DFT results

- NaCl-type PaN: DFT (PBEsol) compression modulus 241 GPa